K1 O3 Se1 Tl1 (P-3m1) by r²SCAN shifted to the HSE06 gap => photon energy at which the direct absorption coefficient reaches 1 μm⁻¹ 4.20 eV, calculated onset–gap separation (E_onset − E_gap) 0.04 eV, photon energy at which the direct absorption coefficient reaches 10 μm⁻¹ 4.93 eV, 589 nm absorption coefficient due to k-conserving transitions 0.00 per μm, ideal solar cell efficiency η (thickness L = 0.5 μm, direct absorption) 0.0 %
C12H12DyNaO12 (C222_1) by r²SCAN+rVV10 shifted to the HSE06 gap (remark: 4f levels left out) => photon energy at which the direct absorption coefficient reaches 1 μm⁻¹ 4.47 eV, calculated onset–gap separation (E_onset − E_gap) 0.70 eV, photon energy at which the direct absorption coefficient reaches 10 μm⁻¹ 4.51 eV, 589 nm absorption coefficient due to k-conserving transitions 0.00 per μm, ideal solar cell efficiency η (thickness L = 0.5 μm, direct absorption) 0.0 %
Br3 Tl1 Zn1 (P1) by r²SCAN+rVV10 shifted to the HSE06 gap => photon energy at which the direct absorption coefficient reaches 1 μm⁻¹ 4.55 eV, calculated onset–gap separation (E_onset − E_gap) 0.08 eV, photon energy at which the direct absorption coefficient reaches 10 μm⁻¹ 4.86 eV, 589 nm absorption coefficient due to k-conserving transitions 0.00 per μm, ideal solar cell efficiency η (thickness L = 0.5 μm, direct absorption) 0.0 %
As4 Ca3 Cu3 O16 (P2_1/c) by r²SCAN shifted to the HSE06 gap => photon energy at which the direct absorption coefficient reaches 1 μm⁻¹ 4.09 eV, calculated onset–gap separation (E_onset − E_gap) 0.08 eV, photon energy at which the direct absorption coefficient reaches 10 μm⁻¹ 4.13 eV, 589 nm absorption coefficient due to k-conserving transitions 0.00 per μm, ideal solar cell efficiency η (thickness L = 0.5 μm, direct absorption) 0.0 %